First-principles data

compound  case  theory  remark  initial-state chemical shift of the zinc 2p binding energy, referenced to the perfect lattice, for the atom with the higher value of 2 distinct kinds lying 3.6 Å from the centre of the defect [eV]  Zn 2p binding energy shift relative to defect-free bulk in the initial-state approximation (single atom 3.7 Å from the defect centre) [eV]
zincite (zinc oxide)  oxygen-site sulfur neighboring oxygen-site nitrogen, charge state -1  r²SCAN  such values missed their lab check, which had only other elements  -0.30  0.19